## In1 Ni1 Pd3 Sc1 (space group R3m, no. 160)
PET-OMat-S (machine-learned potential) results
lowest optical phonon at the zone centre (negative if imaginary): -64.77 cm⁻¹

## S1 Se1 Sn1 Zn1 (space group P2/m, no. 10)
MACE-MPA-0 (machine-learned potential) results
lowest optical phonon at the zone centre (negative if imaginary): -69.34 cm⁻¹

## H1 Lu1 O1 (space group R-3m, no. 166)
DFT (PBEsol) results
lowest optical phonon at the zone centre (negative if imaginary): 93.63 cm⁻¹

## CO2-III (space group Cmce, no. 64)
rVV10 results
lowest optical phonon at the zone centre (negative if imaginary): 59.76 cm⁻¹

## TiTaCu5Pt (space group Pmm2)
EAM (force field) results
lowest optical phonon at the zone centre (negative if imaginary): 38.08 cm⁻¹

## Ag1 Ba2 Ni1 Sb2 (space group P-6m2, no. 187)
MACE-MPA-0 (machine-learned potential) results
lowest optical phonon at the zone centre (negative if imaginary): 55.36 cm⁻¹

## Au1 Ni9 Sn2 (space group P4/mmm, no. 123)
PET-OMat-S (machine-learned potential) results
lowest optical phonon at the zone centre (negative if imaginary): 75.71 cm⁻¹

## Co4 In1 Pt5 (space group P4/mmm, no. 123)
PET-OMat-S (machine-learned potential) results
lowest optical phonon at the zone centre (negative if imaginary): 35.26 cm⁻¹